First-principles data

Q: What does r2SCAN+D3(BJ) give for a two-dimensional crystal of niobium tin sulfide (NbSnS4) (P2/m) (1 layer)?
A: The electronic density of states near the Fermi level (within about 0.2 eV) is 0.432 states/eV per atom.